Calculated properties

crystal & symmetry & theory & theoretical band gap [eV] \\
\hline
AuRuF6 & C2/m & HSE06 & 1.23 \\